DFT-HSE06 gives Zr6WPt (space group I4/mmm) (-2.4% uniaxial strain along [110]) a lowest zone-center optical phonon frequency (negative if imaginary) of 104.0 cm⁻¹.
DFT-r2SCAN predicts that Au4Zn3 (space group #139) (remark: without LO-TO splitting) has a maximum zone-center phonon frequency (no LO-TO splitting) of 173 cm⁻¹.
DFT-HSE06 predicts that AlAsPTl (space group #160) has a calculated direct band gap of 0.713 eV and a harmonic mean of the directional hole effective masses of 0.126 m_0.
DFT-PBEsol predicts that TaZrMoP3 (space group R3) (remark: without LO-TO splitting) has a maximum zone-center phonon frequency (no LO-TO splitting) of 400 cm⁻¹.